CdTe, mercury on the cadmium site, charge 0, atom: Te with 3 Cd at 2.84 Å and 1 Hg at 2.85 Å, 2.8 Å from the defect by PBEsol ΔSCF on r²SCAN geometries (remark: such values missed their lab check, which had only other elements) → ΔE_B(Te 3d) relative to the perfect crystal 0.00 eV